DFT results

Crystal & Symmetry & System & Method & Remark & Formation energy [eV] \\
\hline
Cu4Ga3InO8 & P2/m & neutral indium antisite on the gallium site (site 2 of 3), vs. pure elements, 32 atoms/cell & r2SCAN meta-GGA & - & 1.28 \\
C2SiW & P6_3mc & neutral silicon self-interstitial, vs. pure elements, 32 atoms/cell & SevenNet-0 (machine-learned potential) & - & 1.65 \\
ZrTiN2 & Amm2 & neutral N vacancy (site 2 of 6), 24-atom cell, from the pure elements & DFT (PBE) & - & 2.85 \\
BeCd3S2Se2 & P3m1 & neutral S-on-Se antisite (next to 3 Be and 1 Cd), 32-atom cell, from the pure elements & SevenNet-l3i5 (machine-learned potential) & - & 0.09 \\
Al5As6Ga & Pmm2 & neutral arsenic antisite on the aluminum site (site 3 of 3), vs. pure elements, 24 atoms/cell & r²SCAN+D3(BJ) & doubtful: it includes the strain energy of another functional's geometry & 2.66 \\
Cd3S2Se & Imm2 & neutral S-on-Se antisite, 30-atom cell, from the pure elements & r2SCAN meta-GGA & - & -0.09 \\
CHfN3Ti3 & R3m & neutral hafnium vacancy, referenced to the elemental phases, 32 atoms per supercell, biaxial ε_∥ = +4.5% in (0001) & vdW-DF-cx & doubtful: it includes the strain energy of another functional's geometry & 3.88 \\
CGe2O2 & I-4m2 & neutral carbon vacancy, vs. pure elements, 25 atoms/cell & DFT-LDA & doubtful: it includes the strain energy of another functional's geometry & 1.26 \\
AsAuCa & P6_3/mmc & neutral gold vacancy, vs. pure elements, 24 atoms/cell & SCAN & doubtful: it includes the strain energy of another functional's geometry & 1.11 \\
m-HfO2 & - & neutral hafnium vacancy, 24-atom supercell, Hf-rich conditions & DFT (PBE) & - & 16.29 \\
wurtzite-derived GeMgN2 & - & neutral nitrogen vacancy (site 2 of 2), vs. pure elements, 32 atoms/cell & r²SCAN+D3(BJ)-ATM & doubtful: it includes the strain energy of another functional's geometry & 3.62 \\
Mo3N4W & P-3m1 & neutral interstitial carbon, vs. pure elements, 32 atoms/cell & RPBE & doubtful: it includes the strain energy of another functional's geometry & 5.27 \\
InN6Sc5 & P2/m & neutral nitrogen vacancy (site 1 of 4), vs. pure elements, 24 atoms/cell & PET-OMat-S (machine-learned potential) & - & 2.32 \\
Al2B5InN8 & I-4m2 & neutral aluminum antisite on the boron site (4-fold site), vs. pure elements, 32 atoms/cell & r2SCAN meta-GGA & - & -1.57 \\
TaWS2Se2 & P3m1 & neutral Ta-on-W antisite, 24-atom cell, from the pure elements & MACE-MPA-0 (machine-learned potential) & doubtful: it includes the strain energy of another functional's geometry & -0.84 \\
Al2Ga3InP6 & P3m1 & neutral indium antisite on the gallium site (site 2 of 3), vs. pure elements, 36 atoms/cell & DFT (PBE) & - & 0.44 \\